formula & symmetry & system & functional & electronic density of states near the Fermi level (within about 0.2 eV) [states/eV per atom] \\
\hline
Be4ReGa & F-43m & +3% uniaxial strain along [111] & r2SCAN & 0.476 \\